monoclinic As$_{3}$PSe$_{6}$ (space group Cm)
functional: HSE06+D3
remark: doubtful: the cell and its end members may not have kept one structure
alloy formation enthalpy from the C2/m parent compounds P$_{2}$Se$_{3}$ and As$_{2}$Se$_{3}$: 6.787 meV atom⁻¹